reaction MoH2Cp2* → MoHCp2* + H* on Mo(110) precovered with 1.1 (Cp) per nm², slab area 1.75 × 10⁻¹⁴ cm² per cell | harmonic transition-state theory on rev-vdW-DF2 (remark: this method missed its lab check on clean surfaces' barriers; the barrier may be far too high, as the path may not begin at the reactant's lowest pose; only an estimate, as no saddle converged; may be too fast, as any rise to the separated fragments isn't counted) | common logarithm of the reaction probability per surface collision from the gas phase at 300 °C, layer blocking not included: 0.0
surface reaction CH3CH(CH3)OH_ads → CH3CH(CH2)OH_ads + H_ads on Rh(111) with 3.0 × 10¹⁴ cm⁻² of preadsorbed PF3, slab area 1.01 × 10⁻¹⁴ cm² per cell | harmonic transition-state theory on r²SCAN+rVV10//rev-vdW-DF2 (remark: the same calculation in rev-vdW-DF2 missed its lab check on clean surfaces' barriers; any barrier to entering the layer is left out; the slab's lower magnetic state isn't used; may be too fast, as any rise to the separated fragments isn't counted) | common logarithm of the reaction probability per surface collision from the gas phase at 300 °C, layer blocking not included: -0.4
reaction RuCp2* → Ru(cyclo[CCHCHCHCH])(Cp)* + H* on Ru(0001) precovered with 1.9 (Cp) per nm², slab area 1.59 × 10⁻¹⁴ cm² per cell | harmonic transition-state theory on RPBE//rev-vdW-DF2 (remark: any barrier to entering the layer is left out; may be too fast, as any rise to the separated fragments isn't counted) | common logarithm of the reaction probability per surface collision from the gas phase at 300 °C, layer blocking not included: -13.6